Calculated properties

Calculations on SnPt2Ti2Si (P-4m2) with PET-OMAD-S (machine-learned potential) yield a Voigt–Reuss–Hill shear modulus of 64.75 GPa, a Hill Young's modulus EH of 170.7 GPa, a c11 of 251.3 GPa, a c12 of 97.13 GPa, a c13 of 122.8 GPa and a c33 of 221.4 GPa.
Calculations on Sc2MgO (R3m) with MACE-MPA-0 (machine-learned potential) yield a Voigt–Reuss–Hill shear modulus of 34.36 GPa, a Hill Young's modulus EH of 90.33 GPa, a c11 of 167.4 GPa, a c12 of 73.61 GPa, a c13 of 32.78 GPa and a c33 of 132.2 GPa.